aqueous oxidation of the Si-Si bond of SiH(OSiH3)2-SiH3 (a cluster model of silicon's native oxide) by HO2⁻, reactants plus 3 explicit H2O, etchant conc. 1 M, multistep oxidative route
functional: ωB97M-V/SMD//B3LYP-D4
remark: this method missed its lab check; the change with temperature is unreliable
Δ‡G at 80 °C (greatest increase from the reactants or any preceding local minimum): 37.8 kJ mol⁻¹
log₁₀(k_TST/s⁻¹) per bond (80 °C, [etchant] = 1 M): 7.3

monoclinic HfO2 [P21/c], Si on Hf's site next to a vacancy of Hf, charge -3, spin 1/2, about C1 symmetry
functional: DD-PBE0 on HSE06 geometries
integrated spin density summed over all Hf sites: -0.02 electrons
integrated spin density summed over all O sites: 1.02 electrons
integrated spin density summed over all Si sites: 0.00 electrons